Formula; System; Method; Remark; Result
Si(100)-(2×1):H with one H on each dimer atom; "etch step (*O)(*Si)(*SiH)SiH + HCl(g) → (*O)(*Si)SiHCl + *SiH2 (HCl breaking the Si-Si dimer bond; O inserted in one of its back bonds), cell area 1.18 nm²"; transition-state theory on ωB97M-V//r2SCAN+rVV10 with a CCSD(T) cluster correction; r2SCAN+rVV10 missed its lab check on barriers; "log10 of the rate of crossing the barrier in s⁻¹ (from the gas at 1 Torr, per free site, 25 °C) -22.1; log10 of the rate of crossing the barrier in s⁻¹ (from the gas at 1 Torr, per free site, 250 °C) -11.2; log10 of the rate of crossing the barrier in s⁻¹ (from the gas at 1 Torr, per free site, 600 °C) -5.3; log10 of the rate constant of crossing the barrier in s⁻¹ (from the adsorbed state, 25 °C) -17.0; log10 of the rate constant of crossing the barrier in s⁻¹ (from the adsorbed state, 250 °C) -4.3; log10 of the rate constant of crossing the barrier in s⁻¹ (from the adsorbed state, 600 °C) 2.4"
hydroxylated α-cristobalite SiO2(101) (4.9 OH/nm², single silanols); "etch step (*O)3SnF + H2O(g) → (*O)2SnF(OH)···*OH (H2O adding across the Sn-O back bond; Sn in place of the reacting Si atom), in-plane cell area of 1.63 nm²"; transition-state theory on RPBE//r2SCAN+rVV10; r2SCAN+rVV10 missed its lab check on barriers; "log10 of the rate of crossing the barrier in s⁻¹ (from the gas at 1 Torr, per free site, 250 °C) -0.5; log10 of the rate of crossing the barrier in s⁻¹ (from the gas at 1 Torr, per free site, 600 °C) 0.5; log10 of the rate constant of crossing the barrier in s⁻¹ (from the adsorbed state, 25 °C) 5.0; log10 of the rate constant of crossing the barrier in s⁻¹ (from the adsorbed state, 250 °C) 8.4"